DFT results

r2SCAN run on Al3PtSc3Ge2(11-20) surface (P-62m), outermost layer 2 Al, subsurface PtGe2 finished: work function Φ = 3.96 eV
r2SCAN run on Sn2La4O(103) surface (I4/mmm), outermost layer a half layer of La, subsurface La and Sn finished: work function Φ = 2.30 eV
r2SCAN run on ZnYGe(0001) surface (P63/mmc), outermost layer Zn, subsurface Ge finished: work function Φ = 4.71 eV
r2SCAN run on Ta9Co2S6(10-11) surface (P-62m), outermost layer Ta (out of TaS), subsurface S (out of TaS) and Ta finished: work function Φ = 3.67 eV
r2SCAN run on Ir5Sn7 (I4mm), (110) surface, ending in half a plane of Sn over Sn finished: work function Φ = 4.44 eV
r2SCAN run on AlB2-type MnB2(10-10) surface (P6/mmm), outermost layer a half layer of Mn, subsurface B finished: work function Φ = 4.45 eV [measured: MnB2 (P6/mmm): work function = 4.14 eV (probably effective work function, thermionic emission)]
r2SCAN run on Ba4NaSb3O12(310) surface (Im-3m), outermost layer 2 O (out of 3 O), subsurface Ba2Sb2O2 finished: work function Φ = 5.05 eV
r2SCAN run on Pt3NiY2Ge4(001) surface (P-4m2), outermost layer a half layer of Pt, subsurface Y finished: work function Φ = 3.80 eV
r2SCAN run on CuHf4P(001) surface (P4/mcc), outermost layer a half layer of CuP, subsurface 4 Hf finished: work function Φ = 4.22 eV
r2SCAN run on Heusler AlZrCo2(100) surface, outermost layer a half layer of Co, subsurface ZrAl finished: work function Φ = 4.12 eV
r²SCAN+rVV10 run on SnMgCu2Te4(103) surface (I-4), outermost layer Te, subsurface Cu finished: work function Φ = 5.30 eV
r2SCAN run on Ti2HfO(110) surface (Cmmm), outermost layer Ti, subsurface O finished: work function Φ = 3.67 eV
r²SCAN+rVV10 run on Hg3SeS2(001) surface (Cc), outermost layer 3 Hg, subsurface SeS2 finished: work function Φ = 4.67 eV
r2SCAN run on Ga3Fe5(110) surface (Cmmm), outermost layer FeGa, subsurface FeGa and 2 Fe finished: work function Φ = 4.44 eV
r2SCAN run on PtMgLa(0001) surface (P-62m), outermost layer La3Pt, subsurface Mg3Pt2 finished: work function Φ = 2.82 eV
r2SCAN run on La7Pd3 (P63mc), (0001) surface, ending in 3 Pd over 3 La finished: work function Φ = 3.29 eV
r2SCAN run on double perovskite IrLuBa2O6(100) surface, outermost layer O, subsurface 2 Ba finished: work function Φ = 2.55 eV
r2SCAN run on Zr6ON (R-3), (0001) surface, ending in 3 Zr over N finished: work function Φ = 4.26 eV
r2SCAN run on Sn3AgBa(112) surface (I4mm), outermost layer Sn, subsurface BaSn2 finished: work function Φ = 3.82 eV
r2SCAN run on AlSc2(0001) surface (P63/mmc), outermost layer ScAl, subsurface Sc finished: work function Φ = 3.77 eV
r2SCAN run on Zr6CoAl2 (P-62m), (0001) surface, ending in Zr3Al2 over Zr3Co finished: work function Φ = 3.52 eV
r2SCAN run on Li2Ca (Fd-3m), (111) surface, ending in half a plane of Ca over Li finished: work function Φ = 2.92 eV
r2SCAN run on GaMnNi2(100) surface (Fm-3m), outermost layer 2 Ni, subsurface MnGa finished: work function Φ = 4.33 eV
r2SCAN run on FeZr5Sb3(10-11) surface (P63/mcm), outermost layer ZrFe, subsurface Zr finished: work function Φ = 3.61 eV
r²SCAN+rVV10 run on SnBa3O(011) surface (Imma), outermost layer a half layer of Ba, subsurface Ba2Sn finished: work function Φ = 2.73 eV
r2SCAN run on TaSb2 (C2/m), (20-1) surface, ending in Sb over Sb and Ta finished: work function Φ = 4.83 eV
r2SCAN run on SnCuBi2S5(001) surface (Cmc21), outermost layer S, subsurface CuSn finished: work function Φ = 5.36 eV
r2SCAN run on Ba5Ti4MoO15 (Cmmm), (110) surface, ending in O (out of TiO2) over O (out of BaO), MoO (out of MoO2), Ba (out of BaO) and TiO2 finished: work function Φ = 3.29 eV
r2SCAN run on PtSrBa2(010) surface (Pnna), outermost layer a half layer of Sr, subsurface Ba finished: work function Φ = 2.34 eV
r2SCAN run on PbCuYb(10-10) surface (P63/mmc), outermost layer a half layer of Yb, subsurface CuPb finished: work function Φ = 2.88 eV
r²SCAN+rVV10 run on Ba2LiN(001) surface (P42/nmc), outermost layer Li, subsurface Ba finished: work function Φ = 3.29 eV
r2SCAN run on τ-Al3Co20B6(111) surface, outermost layer Co6Al, subsurface Co finished: work function Φ = 4.82 eV